Simulation summary

With r²SCAN, we obtain for BaSc2As2 (I4/mmm) a cell parameter a of 4.436 Å, a c of 13.77 Å, a theoretical density of 4.621 g/cm³ and an average distance from each atom to its closest neighbor of 2.902 Å.